{"compound": "α-Al2O3", "space_group": "R-3c", "system": "(Ge(Al) + V(Al)) complex, charge +1, spin 3/2, about C3 symmetry, nucleus: Al with 6 O at 1.85 to 1.97 Å, 4.0 Å from the atom with the most spin, mean of 3 alike", "method": "HSE06", "remark": "a state with opposed spins is lower; the ground state is unsure; the isotropic part lacks core polarization", "²⁷Al isotropic hyperfine coupling constant [MHz]": 1.42, "²⁷Al anisotropic hyperfine constant b (A∥ = a + 2b) [MHz]": 0.67}